Computed values

| formula | space group | case | theory | remark | result |
|---|---|---|---|---|---|
| hexagonal Sb2Te | P-3m1 | Co substituting for Sb (Co_Sb) (site 3 of 3), 1 of 24 replaced | rVV10 | - | DOS near E_F (about ±0.4 eV) 0.322 states/eV per atom |
| Ti4Fe5Al | P4/mmm | neutral Al-site vacancy (V_Al), calculated in a cell of 40 atoms | r²SCAN | - | largest displacement of a host atom 0.142 Å |
| La3FeGa3Ge2 | P-62m | (10-10) facet, d_slab = 12.3 Å | HSE | - | computed E_g 0.00 eV |
| BaSrO2 | P4/mmm | - | DFT-LDA | - | mean atomic volume 18.4 Å^3/atom |
| PtNi2Ag3O6 | C2/m | (010) facet, d_slab = 4.5 Å | r²SCAN | - | DOS near E_F (about ±0.2 eV) 0.578 states/eV per atom; degree of spin polarisation around E_F 56.76 %; highest spin magnetic moment among all atomic sites 1.343 Bohr magnetons |
| Ti8In2C3N3 | P-3m1 | - | DFT-LDA | doubtful: it includes the strain energy of another functional's geometry | E_form -1.35 eV/atom |
| Sr3AlO | Pm-3m | - | r²SCAN | - | E_form -1.27 eV/atom |
| La3Pt4Zn4 | Immm | - | PET-OMAD-S (machine-learned potential) | - | mean atomic volume 19.9 Å^3/atom |
| Ti3CAsN | P-3m1 | neutral C-site vacancy (V_C), 48 atoms per supercell, pure elements as reference | GGA-PBEsol | - | ΔE_f 2.23 eV |
| Ti5Pd | Cmmm | vanadium substituting for Ti (site 2 of 3), 1 of 20 replaced | SOGGA | doubtful: it includes the strain energy of another functional's geometry | energy of substitution 0.18 eV |
| C14 Laves phase YbCd2 | - | - | optPBE-vdW | - | DOS near E_F (about ±0.4 eV) 0.490 states/eV per atom |
| OsClBr3 | Cc | Nb substituting for Os (Nb_Os), 1 of 6 replaced | rVV10 | - | energy of substitution -4.25 eV |